NiTa2O6 (P42/mnm), Ag substituting for Ta, 1 in 8; DD-RSH-CAM; theoretical widest band gap in the vicinity of the Fermi level: 2.568 eV; theoretical electronic gap between occupied and empty levels: 1.818 eV; net spin magnetisation per cell: 8 μ_B; max. atomic spin moment ms: 1.850 μ_B
K2AuMnBr6 (P-1); hybrid DFT (HSE06) (remark: doubtful); theoretical widest band gap in the vicinity of the Fermi level: 1.809 eV